Computed values

compound  space group  case  functional  remark  result
amorphous Ga-Zn-O with Ga:Zn = 1:2  -  O atom (bonded to 1 Ga and 3 Zn; 3.98 Å from the defect) at an O vacancy holding one H (charge -1; as H on metal; the missing O was bonded to 1 Ga and 3 Zn; nearest metals Ga at 1.7 Å, Zn at 1.9 Å, Zn at 2.1 Å, Zn at 2.3 Å and Ga at 3.5 Å)  HSE06 on r²SCAN geometries  such values missed their lab check; a learned potential made the glass; metals trap two of the electrons, and in HSE06 such forms are almost never as stable as charge +1  ¹⁷O NMR quadrupolar coupling parameter C_Q -2.82 MHz
α-Al2O3  R-3c  substitutional Ca on the Al site neighboring substitutional La on the Al site, ground-state configuration in each charge state  hybrid DFT (HSE06)  the supercell may bias an open shell's anisotropy; not checked against measurements  formation energy sensitivity to equibiaxial tensile strain in the (001) plane for the defect with charge 0, ∂E_form/∂ε -930 meV/%; rate of change of the formation energy with uniaxial-stress tensile strain along [100], q = 0, lowest value over orientations -376 meV/%; highest slope of formation energy vs. tensile strain among defect orientations, uniaxial stress along [100], charge 0 -296 meV/%